Computed values

Crystal & System & Method & Remark & Average energy across every O site relative to the most stable form found, +1 charge state [eV] & Energy scatter (1σ) over all O sites, charge +1 [eV] \\
\hline
H_i defect in amorphous In-W oxide, cation ratio In:W = 14:1 & model 6 (156 atoms/cell) & r²SCAN & a learned potential made the glass; not checked against measurements & 1.05 & 0.40 \\